* wurtzite GaN, Be-Be pair (Be(Ga)–Be(Ga)), charge -1, spin 1/2, about Cs symmetry, nucleus: Be with 3 N at 1.70 to 1.72 Å, part of the defect, 2.71 Å from the atom with the most spin: PBEsol on HSE06 geometries isotropic ⁹Be hyperfine coupling a 0.10 MHz, axial ⁹Be hyperfine coupling b (A∥ = a + 2b) -0.47 MHz, quadrupole coupling eQVzz/h of ⁹Be 2.00 MHz, net spin on the atom (in its Voronoi cell) 0.011 electrons
* h-BN (P63/mmc), Be-vacancy pair (Be(B)–V(N)), at the measured lattice, charge -1, spin 1/2, about C2v symmetry, nucleus: Be with 2 N at 1.58 Å, part of the defect, 2.23 Å from the atom with the most spin: r2SCAN on HSE06 geometries isotropic ⁹Be hyperfine coupling a 3.10 MHz, axial ⁹Be hyperfine coupling b (A∥ = a + 2b) -0.67 MHz, net spin on the atom (in its Voronoi cell) 0.078 electrons